| Crystal | Symmetry | Case | experiment | Theory | Remark | Result |
|---|---|---|---|---|---|---|
| antipolar orthorhombic zirconium(IV) oxide | - | in the TiO2 lattice | - | GGA-PBE | - | average nearest-neighbor distance ⟨dNN⟩ 2.047 angstrom; average Zr-site bond length (6 nearest neighbors) 2.135 angstrom |
| Cd3Zn3S5Se | Pmm2 | at 4 GPa | - | PET-MAD-S 1.6 (machine-learned potential) | - | volume 18 Å^3/atom |
| L12 InAg3 | - | - | - | r²SCAN | - | compression modulus 93 GPa |
| NiHfSi | F-43m | (001)-plane biaxial strain: +1.5% | - | GGA-PBEsol | doubtful | average ε∞ 19.83; orientationally averaged refractive index in the long-wavelength limit 4.453 |
| Ga2In2SSe3 | P3m1 | (0001)-plane biaxial strain: -1% | - | r2SCAN+D3(BJ) | - | out-of-plane strain normal to (0001) 0.593 % |
| ZnCaO2 | Cm | - | - | BLYP | - | harmonic average of the effective mass of holes over crystal directions 1.071 m₀ |
| CdZnTe2 | P3m1 | +1% biaxial strain in the (0001) plane, other dimensions held | - | PET-MAD-S 1.6 (machine-learned potential) | - | strain energy per atom 1.775 meV/atom; average in-plane stress (tensile positive) 0.878 GPa |
| Ge3Sn | R3m | +3% strain along [11-20], no Poisson relaxation | - | GGA-PBE | - | average nearest-neighbor distance ⟨dNN⟩ 2.561 angstrom; shortest Ge nearest-neighbour distance 2.508 angstrom; longest Ge–neighbour distance in the first coordination sphere 2.702 angstrom |
| Sc4AlN5 | R-3m | - | - | PET-OMat-S (machine-learned potential) | without LO-TO splitting | highest optical phonon frequency at Γ 667 cm^-1 |
| PdS2 | I41/amd | - | - | GGA-PBE | - | electronic DOS in a window of about ±0.2 eV centered on the Fermi energy 0.738 states/eV per atom |
| Ta2GeSi3 | Amm2 | - | - | GGA-PBEsol | - | volume 15 Å^3/atom |
| CuAgO | Cmme | +2.4% axial strain in the [001] direction | - | GGA-PBE | doubtful | average lateral strain -0.893 % |
| GaInSSe | - | 2D form, biaxial strain ε∥ = +1.5% | - | GGA-PBEsol | - | electron affinity (EA) 4.7 eV |
| Ge11Si | Cm | -1% biaxial strain in the (010) plane | - | GFN1-xTB (tight binding) | - | volume 24 Å^3/atom |
| AlGaSb2 | Cm | - | - | HSE | - | calculated minimum direct band gap 1.145 eV |
| Fe2AsI | - | 2D form, -0.5% in-plane uniaxial strain perpendicular to the shortest lattice vector | - | GGA-PBE | - | magnetic moment 1.3 μB per atom |
| TiMg2GeO6 | R3 | (0001)-plane biaxial strain: +0.8% | - | GGA-PBE | - | volume 10 Å^3/atom |
| MgCl2 (anhydrous magnesium chloride) | P42/mnm | (001)-plane biaxial strain: -1% | - | GGA-PBE | - | static k value 8 |
| TiGeO4 | Pnc2 | - | - | GGA-PBE | - | volume 10 Å^3/atom |
| HfTiO4 (hafnium titanate) | I-4m2 | (001)-plane biaxial strain: +2% | HfTiO4 (orthorhombic, Pbcn): optical gap = 3.42 eV (nanostructure, nanocrystalline sputtered film, allowed indirect transition, optical transmission) | HSE | - | calculated bandgap energy 3.6 eV |
| Li2TaNbO6 | Amm2 | +1.5% biaxial strain in the (100) plane | - | GGA-PBEsol | doubtful | electron effective mass 2.73 m₀ |
| W4VGe3Si7 | Cm | - | - | GGA-PBEsol | - | volume 14 Å^3/atom |
| LuGaPAs | Pmm2 | +0.8% biaxial strain in the (010) plane | - | GGA-PBEsol | - | min. optical phonon freq. at Γ (imag. as negative) 50.59 cm^-1 |
| BiAgF4 | Cmmm | - | - | GGA-PBEsol | - | calculated bandgap energy 1.4 eV |